We ran HSE06 on Sr7Pd8AuF48 in P-1 and found that its E_form is -2.26 eV per atom.
We ran r2SCAN on the Cu4NiGa3Te8(111) surface in P-4 and found that its hydrogen adsorption energy calculated with the r²SCAN functional is -0.01 eV, its adsorption energy of CO calculated with the r²SCAN functional is -0.78 eV and its ΔE(H*) − ΔE(CO*) computed with r2SCAN is 0.77 eV.
When the (10-13) surface of W2TeSe2S in P3m1 is calculated with r2SCAN+rVV10 (remark: may be polar), the surface energy per unit area is 1.09 J/m².
We ran r2SCAN on NiPdSi in P4/nmm and found that its net magnetization is 0.00 μB/atom.
We ran r2SCAN+rVV10 on InAlOTe2 in Cm and found that its net magnetization is 0.00 μB/atom.
We ran r2SCAN on Co5Al in P4/mmm and found that its density is 7.88 g cm⁻³, its energy of cohesion is 4.64 eV per atom and its DOS at EF is 0.543 per eV per atom.
When KNaIr4Zn2Si4 in Pmma is calculated with r2SCAN+rVV10, the bulk modulus B0 is 57 GPa.
When Na2RhF6 in P-31m is calculated with r2SCAN, the largest atomic magnetic moment is 0.58 μ_B, the magnetisation μ0M is 0.00 T and the energetic preference for ferromagnetism over the lowest-lying alternative ordering is -4 meV per magnetic atom.